Simulation summary

monoclinic ZrO2 (space group P21/c), Ir on Zr's site, charge +1, spin 1, about C1 symmetry, nucleus: Zr with 7 O at 2.02 to 2.37 Å, 3.43 Å from the atom with the most spin / HSE06 hybrid DFT (remark: hardly checked against measurements for such a metal; the ground state is unsure; the isotropic part is numerically unsure by about 3 MHz; the isotropic part lacks core polarization) / smallest-magnitude principal value of the ⁹¹Zr hyperfine tensor -4.07 MHz / A(⁹¹Zr) principal value (middle in magnitude) -4.41 MHz / zirconium-91 principal hyperfine coupling (largest in magnitude) -6.50 MHz
HfZrO4 (space group Pc), Sc on Hf's site next to Ti on Hf's site, polar orthorhombic phase, Hf and Zr in alternate (001) planes, charge 0, spin 1/2, about C1 symmetry, nucleus: Zr with 7 O at 2.03 to 2.26 Å, 3.16 Å from the atom with the most spin / HSE06 hybrid DFT (remark: hardly checked against measurements for such a metal; a lower, rearranged state exists; the isotropic part is numerically unsure by about 3 MHz; the isotropic part lacks core polarization) / smallest-magnitude principal value of the ⁹¹Zr hyperfine tensor 1.43 MHz / A(⁹¹Zr) principal value (middle in magnitude) 2.03 MHz / zirconium-91 principal hyperfine coupling (largest in magnitude) 2.10 MHz